Calculated properties

We ran a learned potential, on slabs that it relaxed and DFT didn't on Na3V(SO4)3 (R-3) and found that its Wulff-averaged surface energy from slabs optimized by a machine learning interatomic potential without DFT relaxation is 0.46 J/m², its fractional contribution of the dominant facet family to the Wulff surface area, using MLFF-relaxed rather than DFT-relaxed slabs is 68 %, its equilibrium morphology flatness from MLFF-optimised slabs without DFT re-optimisation is 1, its Wulff shape elongation (MLIP-relaxed slabs, no DFT relaxation) is 2.21 and its Wulff shape sphericity (MLIP-relaxed slabs, no DFT relaxation) is 0.86.